Simulation summary

Formula, Functional, BDE at 298 K [kJ mol⁻¹]
the gas-phase reaction CI4 → CI3 + I, r2SCAN-D4//PBE0-D3(BJ), 128.2